crystal, space group, system, theory, remark, formation enthalpy [eV]
PtTe, "R3̄m, rhombohedral", "point defect V(Te)[0], 28-atom cell, Pt-rich growth conditions", r2SCAN+rVV10, doubtful: it includes the strain energy of another functional's geometry, 1.72
GaAlNAs, "P3m1, trigonal", "point defect V(As)[0], 36 atoms per supercell, pure elements as reference", PBEsol, -, 0.07
SnSi7, P-4m2, "neutral Sn-on-Si antisite (site 1 of 4), 32-atom cell, Si-rich", PET-OMAD-S (machine-learned potential), -, -0.09
2H-WSe₂, -, "point defect V(Se)[0], 24-atom cell, Se-rich growth conditions", r2SCAN+rVV10, doubtful: it includes the strain energy of another functional's geometry, 3.19
CaLaCd₂, "Fm3̄m, cubic", "point defect La(Cd)[0], 32 atoms per supercell, pure elements as reference", PBEsol, -, 1.69
In₃GaTe₂Se₂, "P3m1, trigonal", "point defect In(Te)[0] (next to 3 Ga), 32 atoms per supercell, pure elements as reference", PBEsol+D3(BJ), doubtful: it includes the strain energy of another functional's geometry, 1.99
cristobalite-type BPO₄, "I4̄, tetragonal", "point defect Bᵢ[0], 30 atoms per supercell, pure elements as reference", PBE, -, 4.09
NbW₂SnS₈, "P6̄m2, hexagonal", "point defect V(S)[0] (site 4 of 4), 36 atoms per supercell, pure elements as reference", MACE-MPA-0 (machine-learned potential), doubtful: it includes the strain energy of another functional's geometry, -1.01
AlCl3, C2/m, "neutral O interstitial, under -1.5% of biaxial strain in the (001) plane, 32-atom cell, Al-rich", MACE-MPA-0+D3(BJ) (machine-learned potential), -, -0.06
Sc₄GaAl₃N₈, "Pm, monoclinic", "point defect V(Al)[0] (site 1 of 3), 32 atoms per supercell, pure elements as reference", r2SCAN, doubtful: it includes the strain energy of another functional's geometry, 7.61
Pb₃SiGe₂C₆, "P31m, trigonal", "point defect V(C)[0] (next to 1 Ge and 3 Pb), 36 atoms per supercell, pure elements as reference", PBE, -, -1.28
B₄AlNSb₄, "Cm, monoclinic", "point defect Al(B)[0] (site 3 of 4), 30 atoms per supercell, pure elements as reference", PET-OMAD-S (machine-learned potential), -, 1.02
SnGeO₄, "Cmmm, orthorhombic", "point defect V(Sn)[0], 24 atoms per supercell, pure elements as reference", SevenNet-l3i5 (machine-learned potential), -, 10.48
rutile RuO₂, -, "point defect Oᵢ[0], 24-atom cell, O-rich growth conditions", SevenNet-0 (machine-learned potential), -, 1.80
beta-Si3N4, P63/m, "neutral O interstitial, 28-atom cell, Si-rich", SevenNet-0 (machine-learned potential), -, 2.00
CdHfO₃, "R3c, rhombohedral", "point defect V(Hf)[0], 70 atoms per supercell, pure elements as reference", r2SCAN, doubtful: it includes the strain energy of another functional's geometry, 18.02
NbW₃Se₈, "Pmm2, orthorhombic", "point defect Se(W)[0] (site 1 of 3), 24 atoms per supercell, pure elements as reference", PET-MAD-S 1.6 (machine-learned potential), doubtful: it includes the strain energy of another functional's geometry, 4.76
CuPt-ordered InAlP₂, -, "point defect V(P)[0] (next to 1 Al and 3 In), 28 atoms per supercell, pure elements as reference", PBE, -, 2.45
wurtzite AlAs, "P6₃mc, hexagonal", "point defect Alᵢ[0], 36-atom cell, Al-rich growth conditions", PBE+D4, doubtful: it includes the strain energy of another functional's geometry, 2.99
NbW₃S₅Se₃, "Cm, monoclinic", "point defect S(Se)[0] (next to 3 W), 24 atoms per supercell, pure elements as reference", PET-MAD-S 1.6 (machine-learned potential), doubtful: it includes the strain energy of another functional's geometry, -0.52
monoclinic Sc₂O₃, -, "point defect V(Sc)[0] (site 1 of 3), 30-atom cell, O-rich growth conditions", vdW-DF-cx, doubtful: it includes the strain energy of another functional's geometry, 3.85
Ga₄Se₃S, "P3m1, trigonal", "point defect V(S)[0], 32 atoms per supercell, pure elements as reference", PBE+D3(BJ), -, 3.35
VMoN₂, "P3̄m1, trigonal", "point defect Mo(V)[0], 36 atoms per supercell, pure elements as reference", PET-OMat-S (machine-learned potential), -, 1.33
Mg₆SeSTe₄, "C2/m, monoclinic", "point defect Sᵢ[0], 36 atoms per supercell, pure elements as reference", r2SCAN, doubtful: it includes the strain energy of another functional's geometry, 0.59